Simulation summary

underdense amorphous InGaZnO4 of density 4.75 g/cm³, O atom (neighbours Zn at 1.91 Å (which has 4 O), In at 2.10 Å (5 O), In at 2.19 Å (6 O)), defect-free quenched configuration #6, spectral broadening 1 eV, measured ZnO peak used as the energy calibration standard | r²SCAN with a full core hole (remark: not checked against measurements; a learned potential made the glass) | O K-edge XAS peak cross-section (1st of 2 peaks) 1.13 Mb | O K-edge XAS intensity at the top of peak 2 of 2 (as a cross section) 0.64 Mb